Computed values

SrAg<sub>2</sub>Y (space group #225) by DFT (PBEsol) → electron-phonon resistivity at 300 K 18.1 uOhm cm
MgPtIn (space group #216) by DFT (PBEsol) → electron-phonon resistivity at 300 K 6.4 uOhm cm